DFT results

[r2SCAN+rVV10] Si0.5Ge0.5(100)-(2×1), with one Cl on each dimer atom, etch step (*Ge)(*Si)GeCl2 + Cl(g) → (*Si)GeCl3 + *Ge• (Cl• breaking the Ge-Ge back bond; once the site has reacted with 1 Cl2), at a site where one Ge atom starts bonded to Cl at 2.18, Cl at 2.27, Si at 2.44, Ge at 2.53 Å, 1.22 nm² cell (remark: includes the strain of a crowded layer; one random arrangement of the alloy): length of the new Ge-Cl bond in the product = 2.15 Å